Compound & Space group & Case & Theory & Result \\
\hline
(110)-oriented tetragonal PtNi5 surface & P4/mmm & 7.3 Å film & GGA-PBEsol & electronic DOS in a window of about ±0.2 eV centered on the Fermi energy 1.723 states/eV per atom; spin polarization ratio near the Fermi energy -73.75 %; maximum local spin moment 0.745 Bohr magnetons \\
(110)-oriented tetragonal LaYAgAl surface & P4mm & 5.0 Å film & LDA & electronic DOS in a window of about ±0.2 eV centered on the Fermi energy 1.293 states/eV per atom \\
(110)-oriented tetragonal TiRh2Al3 surface & P4/mmm & 8.3 Å film & SOGGA & electronic DOS in a window of about ±0.2 eV centered on the Fermi energy 0.669 states/eV per atom \\
(010)-oriented orthorhombic Ru2PtGa3 surface & Cmmm & 12.7 Å film & r²SCAN & electronic DOS in a window of about ±0.2 eV centered on the Fermi energy 0.387 states/eV per atom \\